Computed values

MGGAC gives the As_S defect (site 1 of 3) in Hf2S3Se (space group #156) (1 in 12) (remark: doubtful) a net spin moment of the cell of 1 μB and a largest spin moment on one atom of 0.303 μB.